Compound & Symmetry & Theory & Result \\
\hline
tetragonal HfTi$_{2}$Pd$_{9}$ & P4/mmm, tetragonal & DFT-r2SCAN & volume 15.1 Å³ per atom \\
CsBeCrSe3 & Cmcm & r2SCAN+rVV10 & net moment 0.00 μB per atom \\